[one-shot HSE06 on r²SCAN+rVV10 orbitals and geometries] a free-standing (001) film of 7 cation layers cut from monoclinic (P21/c) HfO2, bare (remark: this method missed its lab check; the k-mesh can miss a band edge): bulk-referenced ionization potential (average of the two surfaces) = 8.50 eV